First-principles data

DFT (r2SCAN) run on MgPbS2 (space group R-3m, no. 166), (11-20)-oriented surface, thickness t = 9.7 Å finished: surface energy σ = 0.62 J m-2
hybrid DFT (HSE06) run on KTlCl4 (space group I4_1/a, no. 88), (001)-oriented surface, thickness t = 3.8 Å finished: calculated smallest valence-to-conduction band gap at the same k-point = 4.666 eV
DFT (LDA) run on SrHg2InBi (space group C2/m) (remark: doubtful: it includes the strain energy of another functional's geometry) finished: formation energy per atom = -0.39 eV/atom
DFT-PBEsol run on Co4Pt4NiRh5 (space group Pm, no. 6) finished: Ni–neighbour distance averaged over the 12 closest atoms = 2.614 Å, Rh–neighbour distance averaged over the 12 closest atoms = 2.656 Å